* beta-Ga2O3 (C2/m), defect pair of iron substituting for gallium and interstitial hydrogen, on the Ga site with 6 O neighbours at a mean 2.00 Å, net spin 4 μB at charge +2 and 5 μB at charge +1: r²SCAN (remark: the pair isn't bound at some charges; such barriers missed their lab check, and real ones can be far lower) electron capture barrier E_b (classical, CCD, initial charge state q = +2) 0.60 eV
* corundum (Al2O3), tellurium substituting for oxygen, net spin 1 μB at charge +3 and 0 μB at charge +2, in a metastable form at charge +2: DD-r2SCAN (remark: one charge is never the lowest (negative U); from an extrapolated curve; such barriers missed their lab check, and real ones can be far lower) classical hole trapping barrier from configuration-coordinate potential energy curves, defect charge +2 before capture 1.73 eV
* Si, defect pair of a substitutional zinc atom and interstitial chromium, net spin 3 μB at charge +1 and 4 μB at charge 0: DD-r2SCAN (remark: from an extrapolated curve; such barriers missed their lab check, and real ones can be far lower) electron capture barrier E_b (classical, CCD, initial charge state q = +1) 1.19 eV
* bixbyite In2O3, silver substituting for indium, on the In site with 6 O neighbours at a mean 2.19 Å, net spin 0 μB at charge 0 and 1 μB at charge -1: HISS (remark: such barriers missed their lab check, and real ones can be far lower) electron capture barrier E_b (classical, CCD, initial charge state q = 0) 0.00 eV, Marcus electron-capture barrier, q = 0 0.01 eV
* wurtzite GaN (P63mc), Ca on Ga's site next to Si on Ga's site, net spin 1 μB at charge +1 and 0 μB at charge 0: DD-r2SCAN (remark: from an extrapolated curve; such barriers missed their lab check, and real ones can be far lower) classical hole trapping barrier from configuration-coordinate potential energy curves, defect charge 0 before capture 0.00 eV, hole capture barrier from Marcus theory (initial charge state 0) 0.01 eV
* hexagonal La2O3 (P-3m1), Sb on La's site, net spin 1 μB at charge -1 and 0 μB at charge -2, in a metastable form at charge -1: HSE06 (remark: one charge is never the lowest (negative U); such barriers missed their lab check, and real ones can be far lower) electron capture barrier E_b (classical, CCD, initial charge state q = -1) 0.20 eV, Marcus electron-capture barrier, q = -1 0.24 eV
* 4H-SiC (P63mc), defect pair of phosphorus substituting for carbon and interstitial hydrogen, on the quasi-cubic site of C, net spin 0 μB at charge +2 and 1 μB at charge +1, in a metastable form at charge +1: r²SCAN (remark: one charge is never the lowest (negative U); it has rearranged away from the named sites; the pair isn't bound at some charges; from an extrapolated curve; such barriers missed their lab check, and real ones can be far lower) electron capture barrier E_b (classical, CCD, initial charge state q = +2) 0.01 eV, Marcus electron-capture barrier, q = +2 0.01 eV
* AlN, interstitial aluminum, net spin 0 μB at charge +3 and 1 μB at charge +2, in a metastable form at charge +2: r²SCAN (remark: one charge is never the lowest (negative U); one vibration describes it poorly; from an extrapolated curve; such barriers missed their lab check, and real ones can be far lower) electron capture barrier E_b (classical, CCD, initial charge state q = +3) 0.06 eV, Marcus electron-capture barrier, q = +3 0.01 eV, hole capture barrier from Marcus theory (initial charge state +2) 0.41 eV
* rutile (TiO2), mercury substituting for titanium, net spin 0 μB at charge 0 and 1 μB at charge -1, in a metastable form at charge 0: DD-r2SCAN (remark: one charge is never the lowest (negative U); depends on the cell's size; the host also self-traps holes; such barriers missed their lab check, and real ones can be far lower) classical hole trapping barrier from configuration-coordinate potential energy curves, defect charge -1 before capture 0.00 eV, hole capture barrier from Marcus theory (initial charge state -1) 0.00 eV
* monoclinic HfO2, defect pair of a hafnium vacancy and interstitial hydrogen, net spin 1 μB at charge -2 and 0 μB at charge -3: HSE06 (remark: one charge is never the lowest (negative U); the carrier changes its orbital on the way; one vibration describes it poorly; the host also self-traps holes; from an extrapolated curve; such barriers missed their lab check, and real ones can be far lower) classical hole trapping barrier from configuration-coordinate potential energy curves, defect charge -3 before capture 0.03 eV
* InGaZnO4 (P2/m), defect pair of lithium substituting for zinc and lithium substituting for zinc, with its cations ordered, net spin 1 μB at charge -1 and 0 μB at charge -2: HISS (remark: the pair isn't bound at some charges; the carrier changes its orbital on the way; such barriers missed their lab check, and real ones can be far lower) electron capture barrier E_b (classical, CCD, initial charge state q = -1) 0.04 eV, Marcus electron-capture barrier, q = -1 0.03 eV, hole capture barrier from Marcus theory (initial charge state -2) 0.00 eV